compound  symmetry  theory  remark  alloy formation enthalpy from the Pm parent compounds Ni4GeSi3 and Pd4GeSi3 [meV per atom]
NiPd3GeSi3  Pm  r²SCAN  doubtful: it includes the strain energy of another functional's geometry  21.03